## Co3V (Pm-3m, No. 221), Zn-for-vanadium substitution, on 1 of 8 sublattice sites
LDA results
electronic density of states near the Fermi level (within about 0.4 eV): 1.192 states/eV per atom

## Rb2Al2Se3S (P1)
r²SCAN-L results
calculated bandgap: 3.2 eV

## GaAgPd2, slab cut parallel to the (110) plane, approximately 8 Å thick, with Cd on the outermost Ag sites
PBEsol results
mean nearest-neighbour distance: 2.603 Å
thickness between the outermost atoms: 6.678 Å
first-neighbor distance from a substitutional site to the film's host atoms: 2.844 Å

## MgZn2Al2 (I4/mmm)
PBEsol results
remark: without LO-TO splitting
top zone-centre optical mode: 327 cm⁻¹

## Al3ErC3 (P6_3/mmc, No. 194), neutral vacancy on the Al sublattice (3-fold site), 42-atom cell, chemical potentials of the pure elements
PBEsol results
energy of formation: 5.8 eV

## Zr3NbAl2C2 (P3m1), (11-20) surface, 4.8 Å film
r²SCAN+D3(BJ) results
electronic density of states near the Fermi level (within about 0.2 eV): 0.650 states/eV per atom

## AgPt2Sc (I4/mmm, No. 139), Hf-for-Sc substitution, on 1 of 8 sublattice sites
r²SCAN results
electronic density of states near the Fermi level (within about 0.4 eV): 0.329 states/eV per atom

## TaSr2NO3 (Cmcm, No. 63)
WC results
remark: doubtful: it includes the strain energy of another functional's geometry
ΔE_f: -2.9 eV atom⁻¹

## Ga2CaSr2Ge2 (Immm, No. 71), (010) face, film 11.6 angstroms in thickness
PBEsol results
surface formation energy: 0.9 J/m^2

## Mg15NaC24 (Cm, No. 8)
PBEsol results
remark: doubtful: the moment doesn't fit the electron count, so bands are partly filled on this k-mesh
maximum site-projected spin moment: 0.036 μ_B

## TaCoBa4O8 (Cmmm, No. 65), Cs-for-Ba substitution (site 2 of 2), on 1 of 12 sublattice sites
r²SCAN results
calculated largest energy gap near the Fermi level: 0.757 eV
calculated gap between the highest occupied and lowest unoccupied levels: 0.000 eV

## Ag3Cu2 (I4/mmm), Li substituting for Cu, 1 in 10
PBEsol results
ΔE_sub: -0.4 eV

## gupeiite (Fe3Si), Mo-for-Fe substitution (next to 4 Fe and 4 Si), doped with 4.17% molybdenum
r²SCAN results
electronic density of states near the Fermi level (within about 0.4 eV): 0.677 states/eV per atom
degree of spin polarisation around E_F: -29.49 %
cell spin magnetic moment: 46.22 μ_B
maximum site-projected spin moment: 2.629 μ_B

## Sr3SbBr3 (Pm-3m, No. 221), Sn-for-Sb substitution, on 1 of 4 sublattice sites
LAK results
remark: doubtful: it includes the strain energy of another functional's geometry
ΔE_sub: 2.4 eV

## Zn3Mg2S4Se (Cm, No. 8), neutral vacancy on the S sublattice (site 4 of 4), 30-atom cell, chemical potentials of the pure elements
vdW-DF-cx results
remark: doubtful: it includes the strain energy of another functional's geometry
energy of formation: 4.1 eV

## TiMo2Al2 (P4/mbm)
HSE06 results
remark: doubtful: it includes the strain energy of another functional's geometry
ΔE_f: -0.3 eV atom⁻¹

## L12 Pd3V
r²SCAN+rVV10 results
electronic density of states near the Fermi level (within about 0.2 eV): 0.924 states/eV per atom
average v_F: 2.609 10⁵ m/s
degree of spin polarisation around E_F: 72.10 %
maximum site-projected spin moment: 1.619 μ_B

## Al4CuNi2Ir (Pmm2, No. 25), Au-for-Ni substitution (site 2 of 4), doped with 12.5% gold
PBEsol results
electronic density of states near the Fermi level (within about 0.4 eV): 0.318 states/eV per atom

## CuO (P42/mmc), S substituting for O, 1 in 16
SevenNet-l3i5 (machine-learned potential) results
ΔE_sub: 1.4 eV

## GaIn3Te2S2 (Pm, No. 6)
rev-vdW-DF2 results
mean atomic volume: 30 A^3/atom

## Zn5Sc6Si (Cmmm, No. 65)
PBEsol results
ΔE_f: -0.5 eV atom⁻¹

## Ga3Pt4CaSr2 (C222, No. 21)
HSE06 results
electronic density of states near the Fermi level (within about 0.4 eV): 0.371 states/eV per atom

## Al12W (Im-3, No. 204), Ir-for-W substitution, on 1 of 4 sublattice sites
optB88-vdW results
remark: doubtful
electronic density of states near the Fermi level (within about 0.4 eV): 0.296 states/eV per atom

## L21 CuNi2Sb, neutral vacancy on the Ni sublattice, supercell size: 32 atoms
r²SCAN results
mean outward displacement of first-shell atoms from the defect site: -0.054 Å
greatest distance moved by any host atom: 0.058 Å

## MoWC2 (Imm2, No. 44), Si-for-C substitution (next to 4 Mo and 2 W), on 1 of 16 sublattice sites
HSE06 results
ΔE_sub: 3.1 eV

## Pb2Pd, slab cut parallel to the (100) plane, approximately 14 Å thick, with Ge on the outermost Pb sites
HSE06 results
remark: doubtful
electronic density of states near the Fermi level (within about 0.2 eV): 0.529 states/eV per atom

## InLa3Ge (Fmmm, No. 69)
MACE-MPA-0 (machine-learned potential) results
mean atomic volume: 30 A^3/atom

## Hf3SiO8 (P-43m, No. 215), Ge-for-Si substitution, on 1 of 4 sublattice sites
r²SCAN+D3(BJ) results
calculated largest energy gap near the Fermi level: 4.843 eV
calculated gap between the highest occupied and lowest unoccupied levels: 4.843 eV

## PbCd3Se2Te2 (Cm), Sb substituting for Se (4-fold site), 1 in 8
LDA results
remark: doubtful
cell spin magnetic moment: 0.014 μ_B
maximum site-projected spin moment: 0.002 μ_B

## NbHf4N4 (I4/m, No. 87), neutral Nb-on-Hf antisite, supercell size: 36 atoms
r²SCAN-L results
electronic density of states near the Fermi level (within about 0.4 eV): 0.325 states/eV per atom

## KAuI4 (P21/c), (001) surface, 6.8 Å film
HISS results
CBM depth below vacuum: 4.7 eV

## RuMnNbTi (P4mm, No. 99)
LDA results
remark: doubtful: it includes the strain energy of another functional's geometry
ΔE_f: -0.4 eV atom⁻¹